## molybdenum diffusion along the Σ5 (210)[001] symmetric tilt grain boundary in fcc iridium
GGA-PBEsol results
remark: the same calculation in r2SCAN missed its lab check
excess energy of Mo on a substitutional site over the most favorable Mo configuration there: 0.00 eV
energy of the Mo–vacancy complex on Ir sites above the most stable Mo configuration there: 1.36 eV
interstitial or interstitialcy Mo defect energy, with the most stable Mo state there as zero: 1.91 eV